Simulation summary

gallium zinc oxide (amorphous, 1 Ga per 1 Zn), O atom (bonded to 1 Ga and 3 Zn; to 1 Ga and 2 Zn without the defect; 3.25 Å from the defect) at an O vacancy with one H 2.2 Å away (charge -1; as H on metal; the missing O was bonded to 2 Ga and 2 Zn; the metals nearest to the vacant site are Ga at 1.4 Å, Ga at 1.6 Å, Zn at 2.1 Å, Zn at 2.6 Å and Zn at 2.7 Å) / HSE06 on r2SCAN geometries (remark: such values missed their lab check; a learned potential made the glass; metals trap two of the electrons) / ¹⁷O quadrupole coupling constant (C_Q): 3.23 MHz